Calculated properties

NaHgAs (space group P4/nmm) by r2SCAN meta-GGA => density of states within about 0.4 eV of the Fermi energy 0.121 states/eV per atom
rhombohedral AgAl(10-11) surface (space group R-3m, No. 166), film thickness 10.2 Å by DFT (PBEsol) (remark: doubtful: it includes the strain energy of another functional's geometry) => γ<sub>surf</sub> 1.02 J m-2
monoclinic In<sub>3</sub>Al<sub>2</sub>GaN<sub>6</sub>(0 1 0) surface (space group Cm, No. 8), film thickness 5.0 Å by PBE+D3 => valence band maximum below the vacuum level 4.99 eV
orthorhombic In<sub>2</sub>GaAs<sub>3</sub> (space group Imm2, No. 44) by PET-OMat-S (machine-learned potential) => ΔH<sub>f</sub> -0.26 eV atom⁻¹
orthorhombic silica (SiO<sub>2</sub>) (space group Pna2<sub>1</sub>, No. 33) by DFT (PBE) => lattice parameter a 5.137 angstrom, lattice constant b 7.096 angstrom, unit-cell edge length c 5.079 angstrom, ρ<sub>calc</sub> 2.156 g cm⁻³, mean NN distance 1.636 angstrom, shortest interatomic distance 1.636 angstrom; vs expt.: SiO2 (amorphous, fused quartz glass): density = 2.2 g/cm³ (293 K)
tetragonal CuMnSb (space group I-4m2, No. 119), neutral O<sub>i</sub>, 24-atom supercell, elemental reference states by DFT (PBEsol) => formation enthalpy -0.27 eV
trigonal HfSeTe (space group P3m1, No. 156), free-standing 2D crystal, 1-layer slab by PBE+D3(BJ) => electron work function 4.71 eV
hexagonal KCaCO<sub>3</sub>F(11-20) surface (space group P-6m2, No. 187), film thickness 12.9 Å by MACE-MPA-0 (machine-learned potential) => γ<sub>surf</sub> 0.45 J m-2
HfC, (001) film, about 12 Å thick, with V for the outermost Hf by DFT (PBEsol) => mean NN distance 2.099 angstrom, thickness between the outermost atoms 8.890 angstrom, substituent–host nearest-neighbor distance in the film 1.907 angstrom
rhombohedral titanium(III) oxide (Ti<sub>2</sub>O<sub>3</sub>) (space group R-3c, No. 167), (0001)-oriented surface, film thickness 6.9 Å by r2SCAN meta-GGA (remark: doubtful: the gap is so narrow that the bands may be crossed or inverted) => calculated E<sub>g</sub>^dir 0.020 eV
orthorhombic Mg<sub>2</sub>ZnO<sub>3</sub> (space group Cmc2<sub>1</sub>, No. 36) by DFT-LDA (remark: doubtful: it includes the strain energy of another functional's geometry) => ΔH<sub>f</sub> -2.49 eV atom⁻¹
monoclinic Ge<sub>2</sub>BiSbTe<sub>5</sub> (space group Cm, No. 8) by r2SCAN meta-GGA (remark: doubtful: it includes the strain energy of another functional's geometry) => ΔH<sub>f</sub> -0.06 eV atom⁻¹